bare GaN(10-10), Si atom (in Cl3Si; bonded to 3 Cl, and to N of the surface) of reacted SiCl4 (split into Cl3Si (on Ga and N) and Cl (on Ga)), coverage 1.01 per nm² by r2SCAN+rVV10 (remark: other products may be lower) => shortest Si-Cl bond distance 2.02 Å, longest Si–Cl bond length 2.15 Å, adsorbate–surface Si–N bond length 1.72 Å, height relative to the topmost heavy atom of the surface before adsorption 1.9 Å